First-principles data

amorphous InGaZnO4, O atom (neighbours Ga at 1.81 Å (which has 3 O), Zn at 1.99 Å (4 O), In at 2.16 Å (6 O); 1.86 Å from the defect) at an O vacancy (charge +1; the missing O was bonded to 2 Ga and 1 Zn; nearest metals Ga at 1.7 Å, Ga at 1.8 Å, Zn at 2.0 Å, In at 3.7 Å and Zn at 3.8 Å) by LAK on r2SCAN geometries (remark: a learned potential made the glass; this form is never the stable one in HSE06) → net s spin on the atom (in its PAW sphere) 0.012 electrons, net p spin on the atom (in its PAW sphere) 0.084 electrons